Ga0.5In0.5As/In0.9375Ga0.0625As0.75P0.25 interface, coherently strained to (001)-oriented InP by HSE06+SOC => electron barrier from the first layer into the second -0.0598 eV, hole barrier from the first layer into the second -0.00217 eV, theoretical first layer's gap 0.652 eV, theoretical second layer's gap 0.590 eV
In0.1875Ga0.8125Sb/In0.1875Al0.8125As0.6875Sb0.3125 on GaSb(001) by HSE06+SOC => electron barrier from the first layer into the second 0.252 eV, hole barrier from the first layer into the second 0.639 eV, theoretical first layer's gap 0.425 eV, theoretical second layer's gap 1.32 eV
Ga0.1875In0.8125As/Al0.3125Ga0.6875P0.125Sb0.875 interface, coherently strained to (001)-oriented InP by HSE06+SOC => electron barrier from the first layer into the second 1.06 eV, hole barrier from the first layer into the second -0.495 eV, theoretical first layer's gap 0.421 eV, theoretical second layer's gap 0.983 eV
PbGe0.5Ti0.5O3/CaSn0.75Hf0.25O3 interface, coherently strained to (001)-oriented LSAT by a dielectric-dependent hybrid+SOC (remark: this method failed a lab check: barrier for electrons) => electron barrier from the first layer into the second 1.09 eV
Si/Sn0.125Si0.875 interface, coherently strained to (001)-oriented Si0.75Ge0.25 by HSE06+SOC => electron barrier from the first layer into the second 0.124 eV, hole barrier from the first layer into the second -0.365 eV, theoretical first layer's gap 0.961 eV, theoretical second layer's gap 0.721 eV
In0.1875Ga0.8125As0.25Sb0.75/In0.625Al0.375As0.5Sb0.5 interface, coherently strained to (001)-oriented GaSb by HSE06+SOC => electron barrier from the first layer into the second 0.156 eV, hole barrier from the first layer into the second 0.314 eV, theoretical first layer's gap 0.313 eV, theoretical second layer's gap 0.784 eV
GaAs/Cd0.5625Zn0.4375S interface, coherently strained to (110)-oriented GaAs by HSE06+SOC (remark: this method failed a lab check: barrier for electrons) => electron barrier from the first layer into the second -0.326 eV
In0.125Ga0.875As0.125Sb0.875/In0.1875Al0.5625Ga0.25Sb interface, coherently strained to (001)-oriented GaSb by HSE06+SOC => electron barrier from the first layer into the second 0.627 eV, hole barrier from the first layer into the second 0.152 eV, theoretical first layer's gap 0.404 eV, theoretical second layer's gap 1.18 eV
Ga0.5In0.5As/GaSb0.6875As0.3125 interface, coherently strained to (001)-oriented In0.25Ga0.75As by HSE06+SOC => electron barrier from the first layer into the second 0.620 eV, hole barrier from the first layer into the second -0.625 eV, theoretical first layer's gap 0.731 eV, theoretical second layer's gap 0.727 eV
Ge0.15625Si0.84375/Si interface, coherently strained to (001)-oriented Si by HSE06+SOC => electron barrier from the first layer into the second -0.0420 eV, hole barrier from the first layer into the second 0.164 eV, theoretical first layer's gap 1.00 eV, theoretical second layer's gap 1.12 eV
Cd0.5Zn0.5Se/ZnTe0.5Se0.5 interface, coherently strained to (001)-oriented InP by HSE06+SOC => electron barrier from the first layer into the second 0.730 eV, hole barrier from the first layer into the second -0.543 eV, theoretical first layer's gap 1.75 eV, theoretical second layer's gap 1.94 eV
Ge0.40625Si0.59375/Si interface, coherently strained to (001)-oriented Si0.75Ge0.25 by HSE06+SOC => electron barrier from the first layer into the second -0.296 eV, hole barrier from the first layer into the second 0.306 eV, theoretical first layer's gap 0.951 eV, theoretical second layer's gap 0.961 eV
Al0.0625Ga0.9375As0.5Sb0.5/Al0.25In0.75As interface, coherently strained to (001)-oriented InP by HSE06+SOC => electron barrier from the first layer into the second -0.364 eV, hole barrier from the first layer into the second 0.418 eV, theoretical first layer's gap 0.824 eV, theoretical second layer's gap 0.878 eV
Zn0.25Cd0.75Se/ZnTe on Zn0.25Cd0.75Se(001) by HSE06+SOC => electron barrier from the first layer into the second 1.35 eV, hole barrier from the first layer into the second -0.876 eV, theoretical first layer's gap 1.54 eV, theoretical second layer's gap 2.01 eV
InAs0.4375P0.5625/In0.375Al0.625As on InAs0.25P0.75(001) by HSE06+SOC => electron barrier from the first layer into the second 0.575 eV, hole barrier from the first layer into the second 0.0468 eV, theoretical first layer's gap 0.887 eV, theoretical second layer's gap 1.51 eV
YGaO3/PbTiO3 interface, coherently strained to (001)-oriented CaTiO3 by a dielectric-dependent hybrid+SOC (remark: this method failed a lab check: barrier for electrons) => electron barrier from the first layer into the second -2.47 eV
PbTiO3/CaSnO3 interface, coherently strained to (001)-oriented NdGaO3 by a dielectric-dependent hybrid+SOC (remark: this method failed a lab check: barrier for electrons) => electron barrier from the first layer into the second 0.998 eV
In0.375Ga0.625As0.125Sb0.875/In0.25Al0.75As0.5625Sb0.4375 interface, coherently strained to (001)-oriented GaSb by HSE06+SOC => electron barrier from the first layer into the second 0.437 eV, hole barrier from the first layer into the second 0.585 eV, theoretical first layer's gap 0.300 eV, theoretical second layer's gap 1.32 eV
GaSb0.6875As0.3125/In0.1875Al0.75Ga0.0625As interface, coherently strained to (001)-oriented In0.232Ga0.768As by HSE06+SOC => electron barrier from the first layer into the second 0.0165 eV, hole barrier from the first layer into the second 1.18 eV, theoretical first layer's gap 0.731 eV, theoretical second layer's gap 1.93 eV
In0.125Ga0.875As0.625Sb0.375/In0.3125Al0.6875As0.5Sb0.5 interface, coherently strained to (001)-oriented InP by HSE06+SOC => electron barrier from the first layer into the second 0.674 eV, hole barrier from the first layer into the second 0.124 eV, theoretical first layer's gap 0.596 eV, theoretical second layer's gap 1.39 eV
Al0.0625Ga0.9375As0.5Sb0.5/In0.25Al0.5625Ga0.1875As0.4375Sb0.5625 interface, coherently strained to (001)-oriented InP by HSE06+SOC => electron barrier from the first layer into the second 0.361 eV, hole barrier from the first layer into the second 0.0752 eV, theoretical first layer's gap 0.824 eV, theoretical second layer's gap 1.26 eV
In0.875Ga0.125As/In0.1875Al0.8125As0.6875Sb0.3125 on GaSb(001) by HSE06+SOC => electron barrier from the first layer into the second 1.10 eV, hole barrier from the first layer into the second -0.000878 eV, theoretical first layer's gap 0.218 eV, theoretical second layer's gap 1.32 eV
Ga0.25In0.75As/AlSb interface, coherently strained to (110)-oriented GaSb by HSE06+SOC => electron barrier from the first layer into the second 1.48 eV, hole barrier from the first layer into the second -0.166 eV, theoretical first layer's gap 0.118 eV, theoretical second layer's gap 1.43 eV
Mg0.8125Zn0.1875Te/Zn0.1875Mg0.8125Se0.25Te0.75 interface, coherently strained to (001)-oriented Zn0.1875Mg0.8125Se0.25Te0.75 by HSE06+SOC => electron barrier from the first layer into the second -0.266 eV, hole barrier from the first layer into the second 0.127 eV, theoretical first layer's gap 2.75 eV, theoretical second layer's gap 2.61 eV
In0.1875Ga0.8125As0.625Sb0.375/Al0.5625Ga0.4375As0.375Sb0.625 interface, coherently strained to (001)-oriented InP by HSE06+SOC => electron barrier from the first layer into the second 0.735 eV, hole barrier from the first layer into the second 0.0824 eV, theoretical first layer's gap 0.552 eV, theoretical second layer's gap 1.37 eV
Sr0.5Pb0.5GeO3/NaSbO3 on CaTiO3(001) by a dielectric-dependent hybrid+SOC (remark: this method failed a lab check: barrier for electrons) => electron barrier from the first layer into the second 0.724 eV
NaSbO3/NaTaO3 interface, coherently strained to (001)-oriented SrTiO3 by a dielectric-dependent hybrid+SOC (remark: this method failed a lab check: barrier for electrons) => electron barrier from the first layer into the second 1.51 eV
In0.75Al0.1875Ga0.0625As/AlSb0.9375As0.0625 interface, coherently strained to (001)-oriented In0.875Al0.125As by HSE06+SOC => electron barrier from the first layer into the second 1.06 eV, hole barrier from the first layer into the second -0.327 eV, theoretical first layer's gap 0.651 eV, theoretical second layer's gap 1.38 eV
GaSb/Al0.75Ga0.25Sb on GaSb(001) by HSE06+SOC => electron barrier from the first layer into the second 0.428 eV, hole barrier from the first layer into the second 0.333 eV, theoretical first layer's gap 0.589 eV, theoretical second layer's gap 1.35 eV
InP0.4375As0.5625/In0.6875Al0.3125As0.25P0.75 interface, coherently strained to (001)-oriented InP by HSE06+SOC => electron barrier from the first layer into the second 0.562 eV, hole barrier from the first layer into the second 0.315 eV, theoretical first layer's gap 0.767 eV, theoretical second layer's gap 1.64 eV
Si/Ge0.8125Si0.1875 interface, coherently strained to (110)-oriented Si0.75Ge0.25 by HSE06+SOC => electron barrier from the first layer into the second 0.302 eV, hole barrier from the first layer into the second -0.753 eV, theoretical first layer's gap 1.05 eV, theoretical second layer's gap 0.601 eV
Ga0.0625In0.9375As/AlSb0.5As0.5 interface, coherently strained to (001)-oriented InAs by HSE06+SOC => electron barrier from the first layer into the second 1.08 eV, hole barrier from the first layer into the second -0.000183 eV, theoretical first layer's gap 0.277 eV, theoretical second layer's gap 1.35 eV